Simulation summary

| formula | space group | case | functional | remark | result |
|---|---|---|---|---|---|
| copper | Fm-3m | cleavage fracture on a (111) plane decorated with S_Cu substitutional defects, sulfur sheet concentration 9.04/nm², equivalent to 1 in every 2 primitive planar cells, neutral supercell, split at an interlayer distance of 2.06 Å | r²SCAN | - | rigid decohesion energy at an opening of 2.2 Å 1.172 J m⁻²; ideal work of separation (rigid, fully separated) 1.295 J m⁻² |
| β-Si3N4(0001) surface terminated with 6.0 NH2 and 6.0 NH per nm² | - | band of the twist of CH2 bonded to C and Ru (mixed with the rock of CH2 bonded to C and Ru; the higher in wavenumber of 2 such; one mode per cell) at the reacting site after the step Ru(dmbd)(CO)3 → Ru(dmbd)(CO)2* + CO (dmbd = 2,3-dimethylbutadiene), slab model with a cell area of 1.5 nm² | GGA-PBEsol | not checked against measurements; the product may have lower forms | IIR per cell (E ⊥ surface) 0.2 km/mol |
| ferroelectric lithium tantalate | R3c | bismuth at the tantalum position (Bi_Ta) | r²SCAN | this charge state isn't settled | nearest-neighbor Bi-O distance (charge state +2) 2.04 Å; distance of the Bi atom from the lattice site, charge +2 0.15 Å; nearest-neighbor Bi-O distance (charge state +1) 2.04 Å; distance of the Bi atom from the lattice site, charge +1 0.12 Å |
| single Sb adatom on uncoated ZrN(100) | - | - | rev-vdW-DF2 | not checked against measurements; the program warned about an electronic state | adatom adsorption energy E_ads (gas-phase atom as zero, negative if bound) -3.403 eV |
| wurtzite aluminum nitride | - | native nitrogen interstitial adjacent to yttrium at the aluminum position (N_i–Y_Al), charge +2, spin 1/2, about C1 symmetry, nucleus: N with 1 N at 1.19 Å, 2 Al at 1.96 to 2.00 Å and 1 Y at 2.42 Å, part of the defect, 1.19 Å from the atom with the most spin | HSE | - | ¹⁴N principal hyperfine coupling constant (smallest in magnitude) -14.4 MHz; nitrogen-14 hyperfine interaction tensor eigenvalue with the middle absolute value -16.0 MHz; ¹⁴N HFC tensor principal value of greatest magnitude 35.9 MHz; core spin-polarisation contribution to the ¹⁴N Fermi contact term -15.8 MHz |
| baddeleyite (zirconium oxide) | - | missing oxygen atom adjacent to niobium at the zirconium position (v_O–Nb_Zr), charge -1, spin 1, on the O site with 4 Zr at a mean 2.21 Å, about C1 symmetry, nucleus: Zr with 6 O at 2.01 to 2.32 Å, 3.3 Å from the atom with the most spin | r2SCAN on HSE06 geometries | - | spin-up minus spin-down electron count in the atom's Voronoi cell -0.007 electrons |
| the aqueous cleavage of the Zn-O bond of Zn(OH)(H2O)2-OSn(OH)3 (a cluster model of an oxide of In, Ga, Zn or Sn, such as IGZO or ITO) by HCl | - | 3 further explicit waters, etchant at 1 mol/L, its parts already together, a path on which the metal first binds the new group | r2SCAN-D4/SMD//B3LYP-D4 | this method missed its lab check; the change with temperature is unreliable; the metal has fewer neighbors than in many solids, so may react far more easily than its film; the metal may hold too few waters; ωB97M-V's barriers on metals are below measured ones; forms with a further bridge, which can be much lower, were left out | log10 of the pseudo-first-order Eyring rate constant per bond in s⁻¹ at 80 °C and 1 mol/L preassociated etchant 8.2 |
| α-gallia | - | silicon interstitial (Si_i), net charge +4 e | HSE | - | radial distance R of the 6 nearest O atoms from Si 1.79 Å; longitudinal force constant ΦL(Si–O) for the 6 O atoms nearest to Si 5.8 eV/Å²; radial distance R of the 2 nearest Ga atoms from Si 2.43 Å; longitudinal force constant ΦL(Si–Ga) for the 2 Ga atoms nearest to Si 10.7 eV/Å² |